First-principles data

We ran r2SCAN with HSE06 band edges on Al-site Nb in Al7BN8 (space group Cm, No. 8) (chemically ordered alloy, 4b position with a first shell of 4 N at a mean radius of 1.90 Å, growth most favourable to this defect, μ − μ_element = -0.81 eV for Nb and -1.41 eV for Al) (remark: the host itself is unstable; the chemical potentials are unsure; not checked against measurements) and found that its defect formation energy at the valence band maximum (q = +2) is -3.44 eV, its defect formation energy at the valence band maximum (q = +1) is -0.49 eV, its defect formation energy at the valence band maximum (q = 0) is 3.08 eV, its defect formation energy at the valence band maximum (q = -1) is 7.32 eV, its defect formation energy at the valence band maximum (q = -2) is 12.01 eV and its defect formation energy at the valence band maximum (q = -3) is 17.16 eV.
We ran r2SCAN with HSE06 band edges on interstitial Ta in ordered Ga0.75Al0.25P (space group P-43m, No. 215) (ordered alloy, at the chemical-potential limit that minimizes the defect formation energy, μ_Ta = -1 eV referenced to the element) (remark: a lower state may be missing; not checked against measurements) and found that its defect formation energy at the valence band maximum (q = +2) is 2.85 eV, its defect formation energy at the valence band maximum (q = +1) is 3.85 eV, its defect formation energy at the valence band maximum (q = 0) is 5.30 eV, its defect formation energy at the valence band maximum (q = -1) is 7.29 eV and its formation energy for EF in the middle of the band gap is 4.99 eV.
When Er on Nb's site in B-Nb2O5 (space group C2/c) (in the growth that favours it most, with chemical potentials relative to the elements of -8.89 eV for Er and -7.36 eV for Nb) is calculated with r2SCAN with HSE06 band edges (remark: the guest's 4f shell is frozen; not checked against measurements), the defect formation energy at the valence band maximum (q = 0) is 3.80 eV, the defect formation energy at the valence band maximum (q = -2) is 6.68 eV and the formation energy for EF in the middle of the band gap is 2.62 eV.
We ran r2SCAN+rVV10 with HSE06 band edges + a hydrogenic model with r2SCAN's band mass on Sb-site Se in ordered Ga0.5Al0.5Sb (space group P-4m2, No. 115) (chemically ordered alloy, growth conditions giving the lowest formation energy, Δμ(Se) = -1.61 eV, Δμ(Sb) = -0.41 eV with respect to elemental Se and Sb) (remark: not checked against measurements) and found that its defect formation energy at the valence band maximum (q = 0) is 1.27 eV.
We ran r2SCAN+rVV10 with HSE06 band edges on Zn on Al's site in Al2SbAs (space group P-4m2) (an ordered alloy, in the growth that favours it most, with chemical potentials relative to the elements of 0 eV for Zn and -0.37 eV for Al) (remark: not checked against measurements) and found that its defect formation energy at the valence band maximum (q = -1) is 1.00 eV and its formation energy for EF in the middle of the band gap is 0.34 eV.
We ran r2SCAN+rVV10 with HSE06 band edges on Mo-site Ir in 2H-molybdenum diselenide (space group P63/mmc, No. 194) (best-case growth conditions for incorporation, μ_Ir = -0.94 eV and μ_Mo = -1.97 eV with the elemental standard states as zero) (remark: not checked against measurements) and found that its defect formation energy at the valence band maximum (q = +1) is 1.75 eV.
We ran HSE06 hybrid DFT on interstitial Ru in Ge4Se3S (space group P-1) (an ordered alloy, with the pure elements as reservoirs) (remark: a lower state may be missing; a hybrid suits this metal reservoir poorly; not checked against measurements) and found that its defect formation energy at the valence band maximum (q = -2) is 2.53 eV.
We ran r2SCAN+rVV10 with HSE06 band edges on interstitial Cu in α-bismuth selenide (at the chemical-potential limit giving the lowest formation energy, Δμ(Cu) = 0 eV (elemental reference)) (remark: a lower state may be missing; the defect may not keep this charge in a larger cell; not checked against measurements) and found that its defect formation energy at the valence band maximum (q = +2) is 0.10 eV.
We ran r2SCAN with HSE06 band edges on C-site Te in boron carbide (space group Cm, No. 8) (substitutional 2a site bonded to 6 B, mean bond length at the site 1.74 Å, chemical-potential limit that minimises the formation energy, μ_Te − μ_Te(elemental) = 0 eV, μ_C − μ_C(elemental) = -0.55 eV) (remark: not converged with the cell's size; not checked against measurements) and found that its defect formation energy at the valence band maximum (q = +1) is 6.20 eV, its defect formation energy at the valence band maximum (q = 0) is 8.35 eV, its defect formation energy at the valence band maximum (q = -1) is 11.40 eV, its defect formation energy at the valence band maximum (q = -2) is 14.04 eV and its defect formation energy at the valence band maximum (q = -3) is 18.22 eV.
We ran r2SCAN+rVV10 with HSE06 band edges on S-site H in stibnite antimony trisulfide (space group Pnma, No. 62) (Wyckoff 4c, CN = 3 (Sb), d_avg = 2.75 Å, growth conditions minimizing the formation energy, with μ_H − μ_H(element) = -0.71 eV and μ_S − μ_S(element) = -0.53 eV) (remark: not checked against measurements) and found that its defect formation energy at the valence band maximum (q = +1) is 0.55 eV, its defect formation energy at the valence band maximum (q = 0) is 1.89 eV, its defect formation energy at the valence band maximum (q = -1) is 3.06 eV and its formation energy for EF in the middle of the band gap is 1.46 eV.
When interstitial B in ordered In0.25Al0.75P (space group P-43m, No. 215) (ordered alloy, at the chemical-potential limit that minimizes the defect formation energy, μ_B = -0.25 eV referenced to the element) is calculated with r2SCAN with HSE06 band edges (remark: a lower state may be missing; not checked against measurements), the defect formation energy at the valence band maximum (q = +2) is 1.99 eV, the defect formation energy at the valence band maximum (q = +1) is 2.50 eV, the defect formation energy at the valence band maximum (q = 0) is 4.21 eV, the defect formation energy at the valence band maximum (q = -1) is 6.23 eV, the defect formation energy at the valence band maximum (q = -2) is 9.10 eV and the defect formation energy at the valence band maximum (q = -3) is 11.61 eV.
When Sb on P's site in GaAl3P4 (space group P-43m) (an ordered alloy, in the growth that favours it most, with chemical potentials relative to the elements of 0 eV for Sb and -0.58 eV for P) is calculated with r2SCAN with HSE06 band edges (remark: the defect may not keep this charge in a larger cell; not checked against measurements), the defect formation energy at the valence band maximum (q = +2) is 1.56 eV and the defect formation energy at the valence band maximum (q = +1) is 1.15 eV.
We ran r2SCAN with HSE06 band edges on Al-site Ge in ordered Ga0.875Al0.125As (space group F-43m, No. 216) (chemically ordered alloy, growth conditions giving the lowest formation energy, Δμ(Ge) = -0.05 eV, Δμ(Al) = -1.18 eV with respect to elemental Ge and Al) (remark: not checked against measurements) and found that its defect formation energy at the valence band maximum (q = +1) is -0.42 eV, its defect formation energy at the valence band maximum (q = -1) is 2.91 eV and its formation energy for EF in the middle of the band gap is 0.33 eV.
When In-site Na in ordered In0.5Al0.5P (space group P-4m2, No. 115) (best-case growth conditions for incorporation, μ_Na = -0.73 eV and μ_In = -0.47 eV with the elemental standard states as zero) is calculated with r2SCAN with HSE06 band edges (remark: not checked against measurements), the defect formation energy at the valence band maximum (q = 0) is 3.11 eV, the defect formation energy at the valence band maximum (q = -1) is 3.40 eV, the defect formation energy at the valence band maximum (q = -2) is 4.38 eV and the formation energy for EF in the middle of the band gap is 2.11 eV.
We ran HSE06 hybrid DFT on Nb on Sc's site in cubic Sc2O3 (space group Ia-3) (on the 8a site with 6 O neighbours at a mean 2.12 Å, with the pure elements as reservoirs) (remark: a hybrid suits this metal reservoir poorly; not checked against measurements) and found that its defect formation energy at the valence band maximum (q = -2) is 14.83 eV.
We ran r2SCAN with HSE06 band edges on Mg-site Ir in rutile magnesium fluoride (best-case growth conditions for incorporation, μ_Ir = 0 eV and μ_Mg = -7.32 eV with the elemental standard states as zero) (remark: not checked against measurements) and found that its defect formation energy at the valence band maximum (q = +1) is -3.17 eV, its defect formation energy at the valence band maximum (q = 0) is 2.45 eV, its defect formation energy at the valence band maximum (q = -1) is 9.96 eV, its defect formation energy at the valence band maximum (q = -2) is 18.55 eV and its formation energy for EF in the middle of the band gap is 1.56 eV.
We ran r2SCAN+rVV10 with HSE06 band edges on Sb-site Cr in BiSbTe3 (space group P2/m, No. 10) (chemically ordered alloy, growth conditions giving the lowest formation energy, Δμ(Cr) = -0.96 eV, Δμ(Sb) = -0.14 eV with respect to elemental Cr and Sb) (remark: an unsure finite-size correction; not checked against measurements) and found that its defect formation energy at the valence band maximum (q = 0) is 0.42 eV, its defect formation energy at the valence band maximum (q = -1) is 1.00 eV and its formation energy for EF in the middle of the band gap is 0.42 eV.
We ran r2SCAN+rVV10 with HSE06 band edges on Pb-site Mn in rock salt lead sulfide (best-case growth conditions for incorporation, μ_Mn = -0.99 eV and μ_Pb = 0 eV with the elemental standard states as zero) (remark: not checked against measurements) and found that its defect formation energy at the valence band maximum (q = 0) is 0.56 eV and its formation energy for EF in the middle of the band gap is 0.56 eV.
When Mg-site vanadium in ordered Mg0.25Zn0.75Se (space group P-43m, No. 215) (chemically ordered alloy, growth conditions giving the lowest formation energy, Δμ(V) = -0.44 eV, Δμ(Mg) = -1.24 eV with respect to elemental V and Mg) is calculated with r2SCAN with HSE06 band edges (remark: an unsure finite-size correction; not checked against measurements), the defect formation energy at the valence band maximum (q = +3) is -0.15 eV.
We ran r2SCAN with HSE06 band edges on Zn-site Nb in ordered Mg0.5Zn0.5O (space group Pmc21, No. 26) (chemically ordered alloy, growth conditions giving the lowest formation energy, Δμ(Nb) = -2.41 eV, Δμ(Zn) = 0 eV with respect to elemental Nb and Zn) (remark: the host itself is unstable; the chemical potentials are unsure; not checked against measurements) and found that its defect formation energy at the valence band maximum (q = +1) is -0.10 eV.
We ran r2SCAN with HSE06 band edges on Ge-site Pt in α-quartz germanium dioxide (best-case growth conditions for incorporation, μ_Pt = 0 eV and μ_Ge = -3.08 eV with the elemental standard states as zero) (remark: not checked against measurements) and found that its defect formation energy at the valence band maximum (q = +2) is 0.67 eV, its defect formation energy at the valence band maximum (q = +1) is 1.75 eV, its defect formation energy at the valence band maximum (q = 0) is 3.81 eV, its defect formation energy at the valence band maximum (q = -1) is 7.46 eV, its defect formation energy at the valence band maximum (q = -2) is 12.41 eV and its formation energy for EF in the middle of the band gap is 3.81 eV.
We ran HSE06 hybrid DFT on O-site P in zinc oxide (μi = μi(pure element) for every species) (remark: not checked against measurements) and found that its defect formation energy at the valence band maximum (q = +3) is 0.55 eV, its defect formation energy at the valence band maximum (q = 0) is 5.44 eV and its defect formation energy at the valence band maximum (q = -1) is 7.18 eV.
We ran r2SCAN with HSE06 band edges on Ta-site Gd in orthorhombic tantalum(V) nitride (at the 4c site, 6-fold coordinated by nitrogen (mean distance 2.08 Å), gadolinium and tantalum chemical potentials of -3.28 and -1.68 eV with the elements taken as zero) (remark: a lower state may be missing; the guest's 4f shell is frozen; not checked against measurements) and found that its defect formation energy at the valence band maximum (q = -2) is 5.48 eV and its formation energy for EF in the middle of the band gap is 3.21 eV.
When interstitial Ta in ordered Mg0.5Zn0.5Se (space group P-4m2, No. 115) (ordered alloy, at the chemical-potential limit that minimizes the defect formation energy, μ_Ta = -0.11 eV referenced to the element) is calculated with r2SCAN+rVV10 with HSE06 band edges (remark: a lower state may be missing; not checked against measurements), the defect formation energy at the valence band maximum (q = +2) is 0.65 eV, the defect formation energy at the valence band maximum (q = +1) is 2.68 eV, the defect formation energy at the valence band maximum (q = 0) is 5.24 eV, the defect formation energy at the valence band maximum (q = -1) is 8.19 eV, the defect formation energy at the valence band maximum (q = -2) is 11.38 eV and the formation energy for EF in the middle of the band gap is 3.59 eV.